Calculated properties

| formula | system | method | remark | result |
|---|---|---|---|---|
| reaction Hacac* → acac* + H* on Al/Sc-terminated Al3Sc(111) | Hacac: acetylacetone (enol), acac: acetylacetonate | harmonic transition-state theory on optB88-vdW//rev-vdW-DF2 | the same calculation in rev-vdW-DF2 missed its lab check on barriers | log10 k_fwd (s⁻¹) at 200 °C 9.0; log10 k_fwd (s⁻¹) at 300 °C 9.6; log10 k_fwd (s⁻¹) at 400 °C 10.0; 300 °C reverse rate constant per site at unit coverages, log10(k/s⁻¹) -2.2; log10 of the reaction probability per gas-surface collision at 300 °C 0.0 |
| gas-phase reaction RuO2 → RuO + O | - | rev-vdW-DF2//PBE0-D3(BJ) | not checked against measurements; spin-orbit coupling is treated only roughly | Δ_rH(298 K) 605.3 kJ mol⁻¹ |